DFT results

Task: estimate the DFT-LDA result for molybdenum silicide (Mo2Si) (P4/nmm).
Answer: density of states within about 0.2 eV of the Fermi level 0.745 states/eV per atom

Task: estimate the r2SCAN-L result for zirconium indium boride (Zr2InB2) (Cmmm).
Answer: density of states within about 0.2 eV of the Fermi level 0.346 states/eV per atom

Task: estimate the optB88-vdW result for copper silicide (Cu4Si) (I4/m) (+1.5% axial strain in the [001] direction).
Answer: density of states within about 0.2 eV of the Fermi level 0.271 states/eV per atom, energy relative to the unstrained cell 0.815 meV/atom and uniaxial stress, positive in tension 1.537 GPa

Task: estimate the DFT-LDA result for BaAgZn2 (Fm-3m).
Answer: density of states within about 0.2 eV of the Fermi level 0.838 states/eV per atom and mean Fermi velocity 4.334 10⁵ m/s

Q: What does WC give for IrCu4Al5 intermetallic (P4/m)?
A: The density of states within about 0.2 eV of the Fermi level is 0.244 states/eV per atom.

Task: estimate the r2SCAN+D4 result for strontium copper zinc oxide (Sr2CuZnO4) (P4/mmm) (under biaxial strain of +2% in the (001) plane).
Answer: density of states within about 0.2 eV of the Fermi level 0.092 states/eV per atom, energy relative to the unstrained cell 8.148 meV/atom and mean in-plane stress, positive in tension 3.995 GPa

Task: estimate the HSEsol result for tantalum silicide (Ta3Si) (Pm-3m).
Answer: density of states within about 0.2 eV of the Fermi level 0.655 states/eV per atom and mean Fermi velocity 4.117 10⁵ m/s

Task: estimate the AM05 result for PtAu2In (I-4m2).
Answer: density of states within about 0.2 eV of the Fermi level 0.332 states/eV per atom and mean Fermi velocity 9.017 10⁵ m/s